Simulation summary

NiNaS₂ in C2/c; DFT (PBEsol); mean distance between the sulfur site and the 2 closest atoms: 2.173 Å